formula; case; functional; mean Bader charge of Ba [e]; mean Bader charge of Zr [e]; mean Bader charge of W [e]; mean Bader charge of O [e]
Ba/W co-substituted ZrO2 (monoclinic, P21/c) with cation fractions of 3.12% and 3.12%, respectively; fully relaxed Zr30BaWO64 supercell, one special quasi-random structure; r2SCAN+rVV10; 1.53; 2.68; 3.13; -1.33